At the B3LYP-D4/C-PCM with no outer waters level, aqueous [Ru(SO4)(H2O)5] (octahedral, singlet, ligand bound by 1 sulfuryl O; ligand, in any protonation state: sulfate) (remark: a structure keeps a stray imaginary mode) shows a bond length from Ru to the ligand's sulfuryl O of 2.120 Å, a shortest bond length from Ru to water of 2.136 Å and a longest bond length from Ru to water of 2.159 Å.